{"formula": "Al2O3", "sg": "Pna21", "case": "N at the O position (NO), on the 4a site, fractional coordinates 0.02, 0.82, 0.13", "xc": "r²SCAN with HSE06 band edges", "remark": "further charges may be stable", "300 K emission peak width (FWHM) for capture of a CBM electron by the 0 charge state [eV]": 0.89}
{"formula": "Ca2Al2Sn2O9", "sg": "Pbcn", "case": "Ga at the Sn position (GaSn)", "xc": "r²SCAN with HSE06 band edges", "300 K emission peak width (FWHM) for capture of a CBM electron by the 0 charge state [eV]": 0.71}
{"formula": "Hf3SiO8", "sg": "I-42m", "case": "interstitial O", "xc": "r²SCAN with HSE06 band edges", "300 K emission peak width (FWHM) for capture of a CBM electron by the +1 charge state [eV]": 0.81}
{"formula": "PdGeSeS2", "sg": "C2/m", "case": "Ni at the Pd position (NiPd)", "xc": "r²SCAN+rVV10 with HSE06 band edges", "300 K emission peak width (FWHM) for capture of a CBM electron by the +1 charge state [eV]": 0.23}